{"formula": "α-cristobalite SiO₂(101) surface with 4.9 single silanol groups/nm²", "case": "reaction O-H* + Al(iBu)3 → O-Al(iBu)2* + isobutane (first ligand exchange), 1.63 nm² supercell", "xc": "HSE06-D3(BJ)//r2SCAN+rVV10 with a ωB97M-V cluster correction", "remark": "r2SCAN+rVV10 missed its lab check on barriers", "intrinsic activation energy (adsorbed state to transition state) [eV]": 0.63, "ΔE‡ relative to separated reactants [eV]": -0.87, "reverse activation energy relative to the adsorbed products [eV]": 2.15, "overall barrier height including desorption, max(E_j − E_i) over all states i and later states j [eV]": 0.63}